Crystal & Symmetry & Functional & Total magnetic moment per atom [Bohr magnetons per atom] \\
\hline
VPBr & P3m1 & optB88-vdW & 0.3 \\